DFT results

rVV10 run on Te2Se (P63mc), +3% uniaxial strain along [1-100], other dimensions held finished: lowest optical phonon at the zone centre (negative if imaginary) = 20.10 cm⁻¹
DFT-PBEsol run on CGe2Si5 (P3m1) finished: lowest optical phonon at the zone centre (negative if imaginary) = 69.17 cm⁻¹
PET-OMat-S (machine-learned potential) run on Y2BaSi6 (R-3m) finished: lowest optical phonon at the zone centre (negative if imaginary) = -60.35 cm⁻¹
DFT (r2SCAN) run on CdSrBaAs2 (Cmc21), -2% biaxial strain in the (001) plane finished: lowest optical phonon at the zone centre (negative if imaginary) = 62.10 cm⁻¹
hybrid DFT (HSE06) run on AlZnTi (P-6m2), on the lattice of TiZnGa finished: lowest optical phonon at the zone centre (negative if imaginary) = 102.2 cm⁻¹
DFT-PBEsol run on Al3Ru4W (Pmmm) finished: lowest optical phonon at the zone centre (negative if imaginary) = 84.81 cm⁻¹, electron-phonon coupling constant λ = 0.280, electrons' mean free path at 300 K = 9.542 nm
hybrid DFT (HSE06) run on Al3B2As5 (Imm2) finished: lowest optical phonon at the zone centre (negative if imaginary) = 81.53 cm⁻¹
DFT (r2SCAN) run on Al3PSb2 (P3m1), on the lattice of Ga3PSb2 finished: lowest optical phonon at the zone centre (negative if imaginary) = 49.67 cm⁻¹